First-principles data

Crystal	Symmetry	System	Theory	Formation energy [eV/atom]	measured
Y2ZnNiSe5	Cmc21	-	r²SCAN+rVV10	-1.4	-
Al4Zn3MgO10	Pmc2_1	spin-paired calculation	DFT-r2SCAN	-2.7	-
Sc4Ni2In3Si	Pm	-	DFT-r2SCAN	-0.6	-
magnesium dicarbide (MgC2)	P6/mmm	-	DFT-r2SCAN	0.6	MgC2 (tetragonal, P42/mnm): formation enthalpy = 87.86 kJ/mol (298.15 K)
Ir2TiO6	Pnnm	-	DFT-r2SCAN	-1.7	-
lithium gallium ditelluride (LiGaTe2)	I-42d	-	r²SCANh	-0.7	-
NiGe3	P-1	-	DFT-r2SCAN	-0.1	-
zinc metaborate (ZnB2O4)	R-3	-	DFT-HSE06	-2.2	-
Pt3Sr2O8	R-3m	-	r²SCANh	-1.5	-
L10 GaMn	-	-	DFT-r2SCAN	-0.2	-
Pd6Ni3Te	C2/m	-	DFT-r2SCAN	-0.1	-
Mn4HgTe4	P4/nmm	-	r²SCAN+rVV10	-0.5	-
MoCoF7	P-3	-	r²SCAN+U+rVV10	-2.5	-
barium titanium trisulfide (BaTiS3)	P2_1/c	-	r²SCANh	-2.0	-
Hf3V8Cr	P3m1	-	DFT-r2SCAN	0.1	-
VTi2Sr3N6	Pmmn	-	DFT-PBEsol	-1.4	-